InGaZnO$_{4}$ quenched into the amorphous state at 270 K ps⁻¹, In atom (bonded to 5 O and 1 H; to 6 O without the defect; 2.06 Å from the defect) at an O vacancy holding one H (charge -1; as H on metal; the missing O was bonded to 2 In and 2 Zn; nearest metals Zn at 1.8 Å, In at 2.1 Å, Zn at 2.1 Å, In at 2.4 Å and Ga at 3.3 Å) by r²SCAN (remark: not checked against measurements; a learned potential made the glass; it may ionize in a larger cell; metals trap two of the electrons, and in HSE06 such forms are almost never as stable as charge +1; without the cell's charged background, about 0.2 eV higher per unit of positive charge; with the core hole its sign may differ) -> initial-state In 1s binding-energy shift (relative to its element's mean in the defect-free film) 0.07 eV, initial-state In 1s binding-energy shift (relative to the same atom without the defect) 0.43 eV